Calculated properties

rutile TiO₂, Ta incorporated on the Ti sublattice (Ta_Ti), charge 0, spin 1/2, about C2v symmetry, nucleus: Ta with 6 O at 1.96 to 1.99 Å, part of the defect, 8.86 Å from the atom with the most spin by r2SCAN on HSE06 geometries (remark: transition-metal guests' couplings missed their lab check; the defect's images may have set the spin's place; the isotropic part lacks core polarization; in a test radical the isotropic part was over 25% off the all-electron value) -> dipolar hyperfine coupling constant of ¹⁸¹Ta (T in A∥ = a_iso + 2T) 0.13 MHz
m-ZrO₂, Ta–C complex (Ta_Zr–C_O), charge 0, spin 1/2, on the O site with 4 Zr at a mean 2.21 Å, about C1 symmetry, nucleus: Ta with 6 O at 1.95 to 2.28 Å and 1 C at 2.04 Å, part of the defect, 2.04 Å from the atom with the most spin by HSE06 (remark: transition-metal guests' couplings missed their lab check; this charge is never the stable one; the isotropic part lacks core polarization; in a test radical the isotropic part was over 25% off the all-electron value) -> dipolar hyperfine coupling constant of ¹⁸¹Ta (T in A∥ = a_iso + 2T) 3.30 MHz
rutile SnO₂, vacancy–Ta complex (V_Sn–Ta_Sn), charge -2, spin 1/2, about C1 symmetry, nucleus: Ta with 6 O at 1.82 to 2.15 Å, part of the defect, 5.03 Å from the atom with the most spin by HSE06 (remark: transition-metal guests' couplings missed their lab check; the isotropic part lacks core polarization; in a test radical the isotropic part was over 25% off the all-electron value) -> dipolar hyperfine coupling constant of ¹⁸¹Ta (T in A∥ = a_iso + 2T) 0.07 MHz
α-Al₂O₃ (space group R3̄c), Ta incorporated on the Al sublattice (Ta_Al), charge 0, spin 1, about C3 symmetry, nucleus: Ta with 6 O at 2.04 to 2.12 Å, part of the defect and with the most spin by HSE06 (remark: transition-metal guests' couplings missed their lab check; the orbital term is left out, and may be large; the isotropic part lacks core polarization; in a test radical the isotropic part was over 25% off the all-electron value) -> dipolar hyperfine coupling constant of ¹⁸¹Ta (T in A∥ = a_iso + 2T) -31.7 MHz